DFT results

Compound  Symmetry  Theory  Result
orthorhombic Ca$_{3}$PtN  Pnma  r²SCAN  partial DOS of Ca 3d states at E$_{F}$ per eV and Ca atom 0.41; partial DOS of Pt 5d states at E$_{F}$ per eV and Pt atom 0.065; partial DOS of N 2p states at E$_{F}$ per eV and N atom 0.26
rhombohedral Ta$_{2}$Ru$_{3}$Sn$_{2}$  R3m  r²SCAN  E$_{f}$ -0.39 eV per atom
orthorhombic C$_{5}$H$_{6}$MnN$_{8}$  Fdd2  HSE06  calculated smallest direct gap 2.21 eV
orthorhombic CsNiNp$_{2}$S$_{4}$  Cmcm  r²SCAN  E$_{f}$ -1.72 eV per atom